DFT results

Q: What does LDA give for S replacing B (site 2 of 4) in ordered W$_{0.5}$Mo$_{0.5}$B$_2$ in R3m (1 out of 16)?
A: The lattice parameter a is 3.006 angstrom, the c-axis length is 20.95 angstrom, the average distance from the dopant site to its 3 nearest neighbors is 2.040 angstrom and the lattice volume change on a per-atom basis is 2.605 %.

Q: What does rVV10 give for SnSb$_2$Se$_2$Te$_2$ in Cm?
A: The lattice parameter a is 7.455 angstrom, the unit-cell edge length b is 4.308 angstrom, the c-axis length is 13.87 angstrom, the mass density is 5.879 g/cm3, the average nearest-neighbor distance is 2.965 angstrom and the mean bond length at the Sn site for 3-fold coordination is 2.994 angstrom.

Task: estimate the PBE result for Zn$_3$PbSn$_2$P$_6$ in P$\bar{4}$m2.
Answer: lattice parameter a 4.077 angstrom and c-axis length 17.08 angstrom

Task: estimate the rVV10 result for As substituting for Te (site 1 of 3) in W2SeTe3 in P3m1 (8.33% As).
Answer: lattice parameter a 3.532 angstrom, c-axis length 13.92 angstrom, average distance from the dopant site to its 3 nearest neighbors 2.574 angstrom and lattice volume change on a per-atom basis -1.355 %